Computed values

formula	symmetry	case	measured	theory	result
Na$_{5}$NbO$_{5}$	C2/c, No. 15	-	-	DFT-HSE06	calculated energy gap 4.18 eV
Sc$_{3}$NiPd$_{2}$Ga$_{3}$	P$\bar{6}$2m, No. 189	-	-	DFT-r2SCAN	net spin moment 0.00 μB per atom
B-Ta2O5	C2/c	-	Ta2O5 (phase not stated): formation enthalpy = -3.0308 eV/atom (298 K)	DFT-r2SCAN	formation enthalpy -3.10 eV/atom
Hf3BiN	Cmcm	no spin	-	DFT-r2SCAN	density 13.44 g/cm3; cohesive energy 6.06 eV/atom; DOS(E$_{F}$) 0.574 per eV per atom
PtRhO4	P2/m	-	-	DFT-r2SCAN	density 9.48 g/cm3; energy relative to the most stable decomposition products 11 meV atom⁻¹; cohesive energy 4.53 eV/atom; DOS(E$_{F}$) 0.37 per eV per atom
URhGe	P$\bar{6}$2m, No. 189	temperature: 1200	-	PET-OMat, by classical dynamics at 300 K	linear thermal expansivity at 300 K by molecular dynamics using a universal machine-learned force field 13.1 ppm/°C
MnVO$_{4}$	Imma, No. 74	-	-	r²SCAN+U	formation enthalpy -2.20 eV/atom
Mn$_{3}$GaC	R$\bar{3}$m, No. 166	-	-	DFT-PBE	formation enthalpy -0.10 eV/atom